Computed values

Formula  System  Theory  Remark  Energy above the polar orthorhombic phase (Pca2_1) [meV per formula unit]
Ga+Ta co-substituted Hf0.5Zr0.5O2 with the tetragonal P42/nmc structure (cation-site fractions: 3.12% Ga, 3.12% Ta)  fully relaxed, single Hf15Zr15GaTaO64 SQS  DFT-PBEsol  the same calculation in r2SCAN+rVV10 missed its lab check  33.9
La,Sc-codoped m-HfO2 (P21/c), 3.12% La and 3.12% Sc per cation site, compensating V_O on 1.56% of O sites  fully relaxed, single Hf30LaScO63 SQS  DFT-r2SCAN  not checked against measurements  -46.4
tetragonal polymorph of Hf0.5Zr0.5O2 (P42/nmc) with carbon replacing 6.25% of the host cations  fully relaxed, single Hf15Zr15C2O64 SQS  DFT (LDA)  the same calculation in r2SCAN+rVV10 missed its lab check; the tetragonal cell is distorted, and is tetragonal only on average  10.0
lead-doped ZrO2, monoclinic P21/c polymorph, 9.38% cation-site substitution, 4.69% of O sites vacant as compensation  fully relaxed, single Zr29Pb3O61 SQS  HSE06 on r2SCAN+rVV10 geometries  not checked against measurements  -14.9
Co-doped tetragonal (P42/nmc) Hf0.5Zr0.5O2 with Co on 9.38% of cation sites and compensating vacancies on 4.69% of O sites  fully relaxed, single Zr15Hf14Co3O61 SQS  r2SCAN+rVV10  this method missed its lab check  -23.3
antipolar orthorhombic (Pbca) ZrO2 with Lu on 6.25% of the cation sites and Nb on 6.25% of the cation sites  stress-free, one quasi-random Zr28Lu2Nb2O64 cell  DFT (LDA)  not checked against measurements  -12.7
antipolar o-Hf0.5Zr0.5O2 (Pbca) with 6.25% Fe cation substitution compensated by 1.56% vacancies on the O sublattice  fully relaxed, single Hf15Zr15Fe2O63 SQS  DFT-PBEsol  not checked against measurements  -7.8
P21/c Hf0.5Zr0.5O2 co-doped with 3.12% Ta on the cation sublattice and 1.56% N on the anion sublattice  fully relaxed, single Zr16Hf15TaO63N SQS  HSE06 on r2SCAN+rVV10 geometries  not checked against measurements  -69.2
antipolar o-ZrO2 (Pbca) with 6.25% Yb cation substitution compensated by 1.56% vacancies on the O sublattice  fully relaxed, single Zr30Yb2O63 SQS  DFT-r2SCAN  not checked against measurements  -6.0
monoclinic (P21/c) Hf0.5Zr0.5O2 with uncompensated vacancies on 3.12% of the O sites  stress-free, one quasi-random Hf16Zr16O62 cell  DFT (LDA)  not checked against measurements  -31.5
tetragonal (P42/nmc) HfO2 with La on 18.8% of the cation sites and compensating vacancies on 4.69% of the O sites  stress-free, one quasi-random Hf26La6O61 cell  DFT (LDA)  the same calculation in r2SCAN+rVV10 missed its lab check; the polar phase is strongly distorted; the tetragonal cell is distorted, and is tetragonal only on average  -48.6
Y,Gd-codoped m-Hf0.5Zr0.5O2 (P21/c), 6.25% Y and 6.25% Gd per cation site, compensating V_O on 3.12% of O sites  fully relaxed, single Hf14Zr14Y2Gd2O62 SQS  r2SCAN+rVV10  not checked against measurements  -14.0
antipolar orthorhombic (Pbca) ZrO2 with Y on 12.5% of the cation sites, Ce on 6.25% of the cation sites and compensating vacancies on 3.12% of the O sites  stress-free, one quasi-random Zr26Y4Ce2O62 cell  HSE06 on r2SCAN+rVV10 geometries  not checked against measurements; the polar phase is strongly distorted; the antipolar phase is strongly distorted  2.4
antipolar orthorhombic (Pbca) ZrO2 with Ga on 3.12% of the cation sites and Ta on 3.12% of the cation sites  stress-free, one quasi-random Zr30GaTaO64 cell  DFT-PBEsol  not checked against measurements  -6.9
iron-doped HfO2, monoclinic P21/c polymorph, 18.8% cation-site substitution, 4.69% of O sites vacant as compensation  fully relaxed, single Hf26Fe6O61 SQS  DFT-r2SCAN  not checked against measurements  -70.1
antipolar orthorhombic Pbca ZrO2 with a titanium cation fraction of 9.38%  fully relaxed, single Zr29Ti3O64 SQS  DFT (LDA)  not checked against measurements  -9.8
antipolar orthorhombic (Pbca) ZrO2 with Ca on 9.38% of the cation sites and compensating vacancies on 4.69% of the O sites  stress-free, one quasi-random Zr29Ca3O61 cell  r2SCAN+rVV10  not checked against measurements; the polar phase is strongly distorted  -23.1
Pbca Hf0.5Zr0.5O2 doped with 6.25% Y on the cation sublattice, with 1.56% charge-compensating plus 1.56% uncompensated vacancies on the O sublattice  fully relaxed, single Hf15Zr15Y2O62 SQS  r2SCAN+rVV10  not checked against measurements  -10.3
Hf0.25Zr0.75O2 in the monoclinic P21/c structure with 4.69% O-site vacancies, uncompensated  fully relaxed, single Zr24Hf8O61 SQS  r2SCAN+rVV10  not checked against measurements  -27.5
P42/nmc ZrO2 containing 12.5 cation% Gd, 6.25 cation% Ti and compensating vacancies on 3.12% of O sites  fully relaxed, single Zr26Gd4Ti2O62 SQS  DFT-PBEsol  the same calculation in r2SCAN+rVV10 missed its lab check; the polar phase is strongly distorted; the tetragonal cell has distorted in this method  -31.0
non-polar Pbcn phase of HfO2 with 6.25% of the cations replaced by Be and 3.12% of the O sites vacant for charge compensation  fully relaxed, single Hf30Be2O62 SQS  DFT-r2SCAN  not checked against measurements  27.7
antipolar orthorhombic (Pbca) ZrO2 with Sc on 6.25% of the cation sites and Ta on 6.25% of the cation sites  stress-free, one quasi-random Zr28Sc2Ta2O64 cell  DFT-r2SCAN  not checked against measurements  -8.8
vacancy-compensated monoclinic P21/c HfO2 (6.25 cation% Sr, 3.12% of O sites vacant) with the dopants in successively filled adjacent cation layers perpendicular to [010] of the polar phase  no applied stress or strain, modeled with a Hf30Sr2O62 cell  HSE06 on r2SCAN+rVV10 geometries  not checked against measurements  -45.1
antipolar orthorhombic Pbca ZrO2 with a germanium cation fraction of 3.12%  fully relaxed, single Zr31GeO64 SQS  DFT-r2SCAN  not checked against measurements  6.6
antipolar orthorhombic Pbca ZrO2 with a cerium cation fraction of 12.5%  fully relaxed, single Zr28Ce4O64 SQS  HSE06 on r2SCAN+rVV10 geometries  not checked against measurements  1.9
P21/c-phase Hf0.5Zr0.5O2 doped with niobium (12.5% of cation sites), charge-balanced by cation vacancies (3.12% of cation sites)  fully relaxed, single Zr14Hf13Nb4O64 SQS  DFT-PBEsol  not checked against measurements  -64.5
antipolar Pbca Hf0.5Zr0.5O2 with cation-site fractions of 12.5% Mo and 6.25% compensating vacancies  fully relaxed, single Zr14Hf12Mo4O64 SQS  DFT-PBEsol  not checked against measurements  2.3
(Gd, Ge)-codoped Hf0.5Zr0.5O2 in the antipolar Pbca structure (12.5% and 6.25% cation substitution, respectively, with compensating vacancies at 3.12% of O sites)  fully relaxed, single Hf13Zr13Gd4Ge2O62 SQS  HSE06 on r2SCAN+rVV10 geometries  not checked against measurements  13.6
Hf0.5Zr0.5O2 in the tetragonal P42/nmc structure with V replacing 12.5% of the cations and N replacing 6.25% of the anions  fully relaxed, single Hf14Zr14V4O60N4 SQS  r2SCAN+rVV10  this method missed its lab check; the tetragonal cell is distorted, and is tetragonal only on average  1.2
tetragonal (P42/nmc) ZrO2 with Pb on 6.25% of the cation sites and compensating vacancies on 3.12% of the O sites  stress-free, one quasi-random Zr30Pb2O62 cell  DFT-r2SCAN  the same calculation in r2SCAN+rVV10 missed its lab check  15.2
C-doped m-HfO2 (P21/c), 6.25 cat% C  fully relaxed, single Hf30C2O64 SQS  HSE06 on r2SCAN+rVV10 geometries  not checked against measurements  -75.7
antipolar o-Hf0.5Zr0.5O2 (Pbca) with 6.25% Sb cation substitution compensated by 1.56% vacancies on the O sublattice  fully relaxed, single Hf15Zr15Sb2O63 SQS  DFT-r2SCAN  not checked against measurements  -1.4